Computed values

thermal ALD recipe for Mo on Mo(110) that doses Mo(CH2CHCH2)Cp(CO)2, O2 and H2 in that order, doses: 10 Pa for 2 s then 100 Pa for 10 s then 100 Pa for 10 s, with 5 s purges by a mean-field microkinetic model on rev-vdW-DF2 (worse than guessing on published processes) (remark: this model missed its lab check; the precursor already loosens a ligand as it lands; the model has no sink for the precursor's carbon, so any that stays limits growth; saturation is unsure, as dense layers rebuild the surface; no growth of Mo, with solid MoO2 favoured; that may be false, as this functional puts deposition too far uphill) -> net number of Mo atoms deposited per unit area per cycle at 100 °C 0.00 atoms/nm²